Simulation summary

compound & symmetry & functional & remark & energy of mixing from AgAlTe2 and AgGaTe2 in the Pmn21 structure [meV/atom] \\
\hline
Ag2AlGaTe4 & Pc & LDA & doubtful: it includes the strain energy of another functional's geometry & -0.061 \\